Calculated properties

r²SCAN-L gives Y4BS3 [Cmmm] an average volume per atom of 21 Å^3/atom.
HSE06 predicts that the (101̄1) surface of intermetallic RuNi₂Cu₂ [R3̄m] (4.4 Å film) has a density of electronic states g(E) within roughly 0.2 eV on either side of the Fermi level of 0.522 states/eV per atom.
HSE06 predicts that a C substitutional on Ge (next to 2 Ge, 2 Ta and 7 V) in Ta₃V₇Ge₆ (tantalum vanadium germanide) [P6̄2m] (1 in 12) has a density of electronic states g(E) within roughly 0.4 eV on either side of the Fermi level of 0.366 states/eV per atom.
HSE06 gives intermetallic Zr₄Ru [P1̄] a theoretical energy gap of 0.0 eV.
r2SCAN gives a Ge substitutional on Al in cubic titanium trialuminide (1 in 24) a density of electronic states g(E) within roughly 0.4 eV on either side of the Fermi level of 0.528 states/eV per atom.
r2SCAN predicts that the (001) surface of intermetallic ScTi₃ [Cmcm] (7.0 Å film) has an average nearest-neighbor distance of 2.755 Å, a z_max − z_min of the slab's atomic positions of 5.331 Å and a shortest interatomic distance d_min of 2.626 Å.
PBEsol gives the (010) surface of SrY₂Te₄ (strontium yttrium telluride) [Cmcm] (14.2 Å film) a surface energy σ of 1.0 J m-2.
optB86b-vdW predicts that VRh8 [I4/mmm] (remark: doubtful: it includes the strain energy of another functional's geometry) has an E_f of -0.2 eV atom⁻¹.
MACE-MPA-0 (machine-learned potential) gives the (110) surface of V4Ru3Co [P4/mmm] (4.2 Å film) a surface energy σ of 2.0 J m-2.
PBEsol gives a neutral native Ti interstitial in TiZrCSe [P6₃mc] (32-atom cell) a density of electronic states g(E) within roughly 0.4 eV on either side of the Fermi level of 0.395 states/eV per atom.
LDA predicts that the (100) surface of MgHg₂Te₃ (magnesium mercury telluride) [Cmc2₁] (6.9 Å film) (remark: doubtful: it includes the strain energy of another functional's geometry) has a surface energy σ of 0.2 J m-2.
r2SCAN gives an Ir substitutional on Zr (6-fold site) in hexagonal zirconium monoxide (1 in 27) a density of electronic states g(E) within roughly 0.4 eV on either side of the Fermi level of 0.136 states/eV per atom.